{"formula": "PbGeSn2Se3Te", "sg": "No. 38", "xc": "LDA", "remark": "doubtful: the cell and its end members may not have kept one structure", "energy of mixing from Pb2Sn2Se3Te and Ge2Sn2Se3Te in the Amm2 structure [meV/atom]": -2.842}